| compound | case | method | remark | result |
|---|---|---|---|---|
| amorphous SiO2 with 4.1 OH per nm² | tricarbonyl(trimethylenemethane)ruthenium adsorbed on a full inhibitor layer of (dimethylamino)trimethylsilane (bound by SiMe3(NMe2) + H* → SiC3H9* + C2H7N; 2.8 per nm²), less one molecule per cell,, 1.45 nm² cell, gas at 10 Pa | transition-state theory on r²SCAN+rVV10 | not checked against measurements; one patch of a glass that a learned potential made; the slab has a lower form; with estimated vibrations | log10(θ) at adsorption-desorption equilibrium for the intact molecule, 250 °C, reactions ignored -8.1 |
| clean (100) surface of TiN | RuO4 adsorbed on a full inhibitor layer of benzotriazole (bound by benzotriazole → C6H4N3* + ½ H2; 5.0 per nm²), less one molecule per cell,, 1.78 nm² periodic slab, gas held at 10 Pa | transition-state theory on r²SCAN+rVV10 | not checked against measurements; it binds more strongly between the inhibitors; the adsorbed precursor is ionized, so this holds only at about one per cell; with estimated vibrations | log10(θ) at adsorption-desorption equilibrium for the intact molecule, 250 °C, reactions ignored -5.5 |
| Cu (111), bare | bis(ethylcyclopentadienyl)ruthenium adsorbed on a full inhibitor layer of pivalic acid (bound by tBuCOOH → C5H9O2* + ½ H2; 3.4 per nm²), less one molecule per cell,, 1.48 nm² periodic slab, gas held at 10 Pa | transition-state theory on optB88-vdW//r²SCAN+rVV10 | not checked against measurements; the inhibitors move aside, over an unknown barrier; with estimated vibrations | log10(θ) at adsorption-desorption equilibrium for the intact molecule, 250 °C, reactions ignored -7.5 |
| amorphous HfO2 with 6.7 OH per nm² | SiH4 adsorbed, 1.19 nm² cell, gas at 10 Pa | transition-state theory on r²SCAN+rVV10 | not checked against measurements; one patch of a glass that a learned potential made | log10(θ) at adsorption-desorption equilibrium for the intact molecule, 250 °C, reactions ignored -6.9 |
| Ru (0001), bare | RuO4 adsorbed on a full inhibitor layer of thiophene (bound by thiophene → C4H4S*; 2.5 per nm²), 1.57 nm² periodic slab, gas held at 10 Pa | transition-state theory on r²SCAN+rVV10 | not checked against measurements; with estimated vibrations | log10(θ) at adsorption-desorption equilibrium for the intact molecule, 250 °C, reactions ignored 0.0 |
| amorphous Si3N4 with 4.3 NH2 and 4.3 NH per nm², carrying the product of N-H* + Ru(EtCp)(dmpd) → N-Ru(EtCp)* + Hdmpd | H2 adsorbed, 1.16 nm² periodic slab, gas held at 10 Pa | transition-state theory on r²SCAN+rVV10 | not checked against measurements; includes a rearrangement of the surface; one patch of a glass that a learned potential made; the precursor's own reaction is doubtful; the reference surface relaxed to a lower form; the slab has a lower form | log10(θ) at adsorption-desorption equilibrium for the intact molecule, 250 °C, reactions ignored -8.2 |
| bare C54-TiSi2(001) | HfCl4 adsorbed on a full inhibitor layer of butylphosphonic acid (bound by BuPO3H2 → PC4H10O3* + H*; 3.8 per nm²), 1.57 nm² cell, gas at 10 Pa | transition-state theory on r²SCAN+rVV10 | not checked against measurements; the slab has a lower form; with estimated vibrations | log10(θ) at adsorption-desorption equilibrium for the intact molecule, 250 °C, reactions ignored -1.6 |
| hydroxylated (-111) surface of monoclinic ZrO2, with 4.5 bridging OH groups per nm² | bis(cyclopentadienyl)dihydridomolybdenum adsorbed, 1.33 nm² periodic slab, gas held at 10 Pa | transition-state theory on ωB97M-V//r²SCAN+rVV10 | not checked against measurements; includes a rearrangement of the surface | log10(θ) at adsorption-desorption equilibrium for the intact molecule, 250 °C, reactions ignored -3.4 |
| W (110), bare | Mo(CO)6 adsorbed on a full inhibitor layer of trimethylamine (bound by NMe3 → C3H8N* + ½ H2; 3.4 per nm²), less one molecule per cell,, 1.48 nm² periodic slab, gas held at 10 Pa | transition-state theory on optB88-vdW//r²SCAN+rVV10 | not checked against measurements; with estimated vibrations | log10(θ) at adsorption-desorption equilibrium for the intact molecule, 250 °C, reactions ignored -8.4 |
| amorphous Ta2O5 film surface with an areal OH density of 4.7/nm² | bis(ethylcyclopentadienyl)ruthenium adsorbed on a full inhibitor layer of aniline (bound by aniline + OH* → C6H6N* + H2O; 3.9 per nm²), less one molecule per cell,, 1.27 nm² periodic slab, gas held at 10 Pa | transition-state theory on rev-vdW-DF2//r²SCAN+rVV10 | not checked against measurements; crowded by its periodic images; one patch of a glass that a learned potential made; the slab has a lower form; with estimated vibrations | log10(θ) at adsorption-desorption equilibrium for the intact molecule, 250 °C, reactions ignored -8.9 |
| amorphous Al2O3 film surface with an areal OH density of 7.2/nm² | tricarbonyl(trimethylenemethane)ruthenium adsorbed on a full inhibitor layer of ethanol (bound by EtOH + OH* → C2H5O* + H2O; 5.4 per nm²), less one molecule per cell,, 1.11 nm² periodic slab, gas held at 10 Pa | transition-state theory on optB88-vdW//r²SCAN+rVV10 | not checked against measurements; one patch of a glass that a learned potential made; the slab has a lower form; with estimated vibrations | log10(θ) at adsorption-desorption equilibrium for the intact molecule, 250 °C, reactions ignored -5.4 |
| Mo (110), bare | MoCl5 adsorbed on a full inhibitor layer of hexanethiol (bound by HexSH → C6H13* + S* + ½ H2; 2.6 per nm²), 1.54 nm² periodic slab, gas held at 10 Pa | transition-state theory on rev-vdW-DF2//r²SCAN+rVV10 | not checked against measurements; the adsorbed precursor is ionized, so this holds only at about one per cell; with estimated vibrations | log10(θ) at adsorption-desorption equilibrium for the intact molecule, 400 °C, reactions ignored -2.0 |